Computed values

180° DW on (21-30) in wurtzite-type AlN, at +2% biaxial strain transverse to the polar axis, IDB* domain wall, kink-to-kink distance 2½ cells, step carried by the kinks already present by r2SCAN+rVV10 (remark: this method missed its lab check) → expansion normal to the domain wall 4 pm
180° DW on (11-20) in wurtzite-type SiC, a-plane (armchair) inversion domain boundary, +4% basal-plane biaxial strain by r2SCAN+rVV10 (remark: this method missed its lab check) → expansion normal to the domain wall 4 pm
the 180° domain wall on (11-20) in wurtzite GaN, the armchair inversion boundary by r2SCAN+rVV10 (remark: this method missed its lab check) → expansion normal to the domain wall 6 pm
180° DW on (21-30) in wurtzite-type MgSe, at -3% biaxial strain transverse to the polar axis, IDB* domain wall, kink-to-kink distance 2½ cells, step carried by the kinks already present by r2SCAN+rVV10 (remark: this method missed its lab check) → expansion normal to the domain wall 10 pm